DFT results

CrMnPt6 [P4/mmm] (+2% biaxial strain in the (110) plane) was studied in PBEsol, where its theoretical band gap equals 0.00 eV.

WBi2O6 [Aea2] was studied in HSE06, where its theoretical band gap equals 3.54 eV.